First-principles data

Within DFT (r2SCAN), Zr-site As (As_Zr) in monoclinic ZrO2 (charge state -1) (remark: such values missed their lab check) is found to have an initial-state ΔBE(O 1s) vs. defect-free crystal (single atom at r = 2.7 Å from defect center) of -0.64 eV, an initial-state chemical shift of the O 1s binding energy with respect to the defect-free host, averaged over 2 atoms located 3.5 Å from the center of the defect of -0.07 eV, an initial-state ΔBE(O 1s) vs. defect-free crystal (single atom at r = 3.7 Å from defect center) of -0.12 eV and an initial-state ΔBE(O 1s) vs. defect-free crystal (single atom at r = 4.7 Å from defect center) of -0.34 eV.

Si-site Zr adjacent to a vacancy on the O sublattice (Zr_Si–V_O) in low quartz (SiO2) (charge state +2) was studied in DFT (r2SCAN) (remark: such values missed their lab check; an unsure alignment), where its initial-state ΔBE(O 1s) vs. defect-free crystal (single atom at r = 3.1 Å from defect center) equals 1.76 eV, its initial-state ΔBE(Si 2p) vs. defect-free crystal (single atom at r = 3.5 Å from defect center) equals 1.25 eV, its initial-state ΔBE(Si 2p) vs. defect-free crystal (single atom at r = 3.9 Å from defect center) equals 1.29 eV, its initial-state ΔBE(Si 2p) vs. defect-free crystal (single atom at r = 4.3 Å from defect center) equals 1.35 eV, its initial-state ΔBE(O 1s) vs. defect-free crystal (single atom at r = 4.6 Å from defect center) equals 2.22 eV and its initial-state ΔBE(Si 2p) vs. defect-free crystal (single atom at r = 4.6 Å from defect center) equals 1.23 eV.